When a Xe atom (no bond to the surface) of reacted XeF2 (split into Xe (with no bond to the surface) and 2 × F (on Si)) on Si(100)-(2×1), with one H on each dimer atom (coverage 0.85 per nm²) is calculated with PBEsol ΔSCF on r²SCAN+rVV10 geometries (remark: not checked against measurements; other products may be lower), the XPS chemical shift of Xe 3d5/2 vs. Xe bonded to 2 F in XeF₂(g) is -4.37 eV.
When CH₂C(CH₂)NH₂ on Si-terminated NiSi₂(111) is calculated with r²SCAN+rVV10//rev-vdW-DF2 (remark: the same calculation in rev-vdW-DF2 missed its lab check), the E_f [CH₄(g)/NH₃(g)/H₂(g) reference] is 2.31 eV.
We ran HSE06+rVV10 on r²SCAN+rVV10 geometries on single Au atom on free-standing monolayer 1H-WS₂ with a V_WS3 vacancy complex (one W and three neighbouring S, cut from the upper face) (remark: the same calculation in r2SCAN+rVV10 missed its lab check) and found that its adsorption energy at the most stable site, relative to the isolated atom (positive = bound) is 3.32 eV, its ETS (through-sheet penetration, free atom = 0) is -2.68 eV, its relative energy of the deepest site (zero: adatom on pristine sheet) is -2.59 eV and its ΔETS for passing through the sheet (ref. adatom on pristine sheet) is -1.95 eV.
When a gain peak (mostly the bend of NH bonded to Hf and Si) in the infrared difference spectrum (after less before, reacting groups only, field normal to the surface, 20 cm-1 line width) of the step N-H* + HfCl4 → N-HfCl3* + HCl on (101) surface of α-cristobalite SiO₂ with 4.9 NH₂ groups per nm² (1.6 nm² cell) is calculated with r²SCAN+rVV10 (remark: not checked against measurements; one of several forms of this termination; the product may have lower forms), the increase in infrared intensity per cell (equivalent single line of the same height) is 96 km/mol.
We ran r²SCAN on an O atom (bonded to 1 In, 1 Ga and 1 Zn; to 1 In, 2 Ga and 1 Zn without the defect; 2.74 Å from the defect) at an O vacancy (charge +2; the missing O was bonded to 2 Ga and 1 Zn; nearest metals Zn at 1.9 Å, Ga at 2.1 Å, Ga at 2.7 Å, In at 3.6 Å and Ga at 3.8 Å) in amorphous InGaZnO4 (remark: not checked against measurements; a learned potential made the glass; includes a lasting rearrangement of the glass; without the cell's charged background, about 0.2 eV higher per unit of positive charge; with the core hole its sign may differ) and found that its O 1s XPS binding energy shift (initial-state approximation) referenced to the mean of all O sites in the defect-free film is -0.26 eV and its initial-state O 1s core-level binding energy shift relative to the same atom in the defect-free structure is -0.59 eV.
We ran harmonic transition-state theory on RPBE//rev-vdW-DF2 on the reaction AlH(Cp)* → Al(Cp)* + H* on Al/Sc-terminated Al3Sc(111) and found that its lg(k_fwd/s⁻¹) at 200 °C is 11.5, its lg(k_fwd/s⁻¹) at 300 °C is 11.8, its lg(k_fwd/s⁻¹) at 400 °C is 12.1 and its log₁₀(k_−1/s⁻¹), reverse step, per site with θ = 1 for each reacting adsorbate, T = 300 °C is 9.4.
When the gas-phase reaction Ti(NMe2)(OMe)3 → Ti(OMe)3 + NMe2 is calculated with ωB97M(2)//PBE0-D3(BJ) (remark: not checked against measurements), the bond dissociation energy at 298 K (as an enthalpy) is 297.3 kJ mol⁻¹.
We ran ωB97M-V//ωB97X-D3(BJ) on the gas-phase dissociation AlBr3(OMe2)⁺ → AlBr3⁺ + Me2O (remark: not checked against measurements) and found that its fragmentation energy at 0 K is 2.46 eV.
When polar orthorhombic (Pca21) Hf₀.₅Zr₀.₅O₂ with La on 6.25% of the cation sites and compensating vacancies on 1.56% of the O sites ((001) film at -3% biaxial strain, one quasi-random Hf15Zr15La2O63 cell, single domain, axis 1 the long one and 3 along the polarization as counted from fluorite) is calculated with r²SCAN+rVV10 (remark: not checked against measurements), the elastic stiffness constant C11 is 425 GPa, the elastic stiffness constant C22 is 357 GPa, the elastic stiffness constant C33 is 396 GPa, the elastic stiffness constant C23 is 155 GPa, the elastic stiffness constant C13 is 152 GPa and the elastic stiffness constant C12 is 192 GPa.
When cyclo[C(CH2CH3)CH2CH2CH2CH2CH] adsorbed on Ru(0001) is calculated with rev-vdW-DF2, the ΔE_ZPE upon adsorption is -0.12 eV, the net adsorbate charge (Bader partitioning of the electron density) is -0.18 e, the work-function difference between the surface with and without the adsorbate, one adsorbate per 1.02 nm² is -1.38 eV and the harmonic ν_max of the adsorbate is 3013 cm-1.
When the reaction O-H* + HfCl4 → O-HfCl3* + HCl at a full inhibitor layer of trimethoxy(propyl)silane (bound by Si(nPr)(OMe)3 + H* → SiC5H13O2* + CH4O; 1.8 per nm²) on TiN(111), with a full layer of O in the places of the next N, and H on one O in three (1.62 nm² cell, gas at 10 Pa) is calculated with transition-state theory on optB88-vdW//r²SCAN+rVV10 (remark: not checked against measurements; an unconfirmed saddle; with estimated vibrations), the Arrhenius activation energy of the reaction from the adsorbed state at 250 °C is 0.72 eV, the log10 k_fwd (k_fwd in s⁻¹, adsorbed reactant) at 250 °C is 3.9 and the base-10 logarithm of the reactive sticking coefficient, 250 °C is -6.3.
We ran optB88-vdW//rev-vdW-DF2 on the fragmentation of cyclo[CH(SiI)CHCHCHCH] into cyclopentadienyl and SiI (all species adsorbed) on the Si-terminated (101̄1) plane of MoSi₂ in its hexagonal phase (remark: the same calculation in rev-vdW-DF2 missed its lab check; the surface itself rearranges) and found that its forward barrier Ea,fwd, referenced to the adsorbed reactant is 0.88 eV.
We ran rev-vdW-DF2 on the H-loss step C₂H₅* → C₂H₄* + H* on the ScSi(010) slab (Sc/Si-terminated, bulk cell edges c < a < b) (remark: this method missed its lab check) and found that its forward barrier Ea,fwd, referenced to the adsorbed reactant is 0.87 eV.
We ran HSE06 ΔSCF on r²SCAN+rVV10 geometries on a C atom (bonded to 3 H and C; one of 4 alike) of intact adsorbed SiH3(NiPr2) on bare α-Al₂O₃ (0001) substrate (coverage 0.73 per nm²) (remark: its lab check passed, but had no case like this; at best metastable, as a reacted form is lower) and found that its EB(C 1s) (adsorbate-free surface E_vac = 0, calibrated to one experimental line) is 289.83 eV.
We ran r²SCAN+rVV10 with PBEsol's Born charges and ε∞ on rutile TiO2 with 1 Ta for Ti and 1 N for O in 16 formula units (lowest arrangement found, stress-free, space group Cm, the ideal rutile cell's axes a ≤ b, single domain at 0 K and fixed strain) (remark: this method missed its lab check; functionals disagree over twofold along one direction; functionals disagree on how polar it is; the cell is polar, so this may be a frozen ferroelectric's response; undoped rutile TiO2 comes out much too soft) and found that its smallest eigenvalue of the static dielectric tensor is 220, its intermediate principal static dielectric constant is 260 and its static dielectric constant εs (largest principal component) is 380.
We ran r²SCAN on r²SCAN+rVV10 geometries on one H2 molecule in organosilicate glass (SiCOH) with two methyl groups to three Si (modelled as Si27C18O45H54) (at one cell's bottleneck, in a ring of 11 Si and 11 O atoms, centred 1.8 Å from the nearest atom of the undisturbed glass, closest contact H to O 2.29 Å) (remark: not checked against measurements; the glass is a bond-switching model; the top is approximate, as no saddle converged) and found that its activation energy for permeation, from the gas phase to the top of the easiest path through the glass is 0.36 eV and its migration barrier from the lowest-energy site to the highest saddle point on the most favorable path through the glass is 0.39 eV.
We ran r²SCAN on an O atom (bonded to 1 In and 3 Zn; 3.65 Å from the defect) at interstitial H (charge -1; as a hydroxyl; nearest metals Zn at 2.3 Å, In at 2.6 Å, In at 2.8 Å, Zn at 2.9 Å and In at 2.9 Å) in non-crystalline In–Ga–Zn oxide with [In]:[Ga]:[Zn] = 5:1:6 (remark: not checked against measurements; a learned potential made the glass; it may ionize in a larger cell; metals trap two of the electrons, and in HSE06 such forms are almost never as stable as charge +1; without the cell's charged background, about 0.2 eV higher per unit of positive charge; with the core hole its sign may differ) and found that its O 1s XPS binding energy shift (initial-state approximation) referenced to the mean of all O sites in the defect-free film is 0.26 eV and its initial-state O 1s core-level binding energy shift relative to the same atom in the defect-free structure is 0.13 eV.
When a free pair of neutral magnesium and rhenium atoms (lowest electronic state found, relative to the separate atoms) is calculated with scalar-relativistic ωB97M-V (remark: not checked against measurements; lacks spin-orbit coupling, which matters here), the E_int at R = 2.6 Å is 0.390 eV.
When the reaction CH3C(C)CH2* → CH3C(C)CH* + H* on Ir(111) is calculated with RPBE//rev-vdW-DF2 (remark: not checked against measurements), the energy change of the surface reaction, each species adsorbed on its own is 0.13 eV.
We ran HISS + one-dimensional multiphonon theory with HSE06 coupling on P on Si's site next to interstitial H in β-Si3N4 [P63/m] (net spin 0 μB at charge 0 and 1 μB at charge -1) (remark: it has rearranged away from the named sites; one charge is never the lowest (negative U); from an extrapolated curve; such values missed their lab check badly, and real capture can be far faster) and found that its electron-capture cross section of the 0 charge state at room temperature, direct multiphonon process is 2.1e-15 cm².
When the reaction Mo((CH3)3CN)2Cl2* → Mo((CH3)3CN)2Cl* + Cl* on Mo(110) is calculated with RPBE//rev-vdW-DF2 (remark: this method puts whole depositions too far uphill), the energy change of the surface reaction, each species adsorbed on its own is -0.11 eV.
When the etch reaction ZnF2(s) + Hacac(g) → ZnF(acac)(g) + HF(g) of solid ZnF₂ [P42/mnm] is calculated with HSE06-D3(BJ)//r²SCAN+rVV10 (remark: only r2SCAN+rVV10 has a lab check's verdict), the overall reaction energy per atom removed is 2.02 eV.
When the gas-phase reaction BCl(NMe2)2 → B(NMe2)2 + Cl is calculated with PBE0-D3(BJ) (remark: not checked against measurements), the bond dissociation energy at 298 K (as an enthalpy) is 499.4 kJ mol⁻¹ and the reaction entropy ΔSr (298 K, 1 bar) is 145 J/(mol K).
When an In atom (neighbours O at 2.01, 2.06, 2.16 and 2.22 Å; nearest metal Zn at 3.02 Å; 2.54 Å from the defect) at an O vacancy (charge +2; the missing O was bonded to 3 In; nearest metals In at 2.5 Å, In at 2.5 Å, In at 2.5 Å, In at 3.3 Å and Zn at 3.4 Å) in non-crystalline In–Ga–Zn oxide with [In]:[Ga]:[Zn] = 2:1:2 is calculated with HSE06 ΔSCF on r²SCAN geometries (remark: not checked against measurements; a learned potential made the glass; includes a lasting rearrangement of the glass; without the cell's charged background, about 0.2 eV higher per unit of positive charge), the EB(In 3d) − ⟨EB(In 3d, defect-free film)⟩ is 0.88 eV.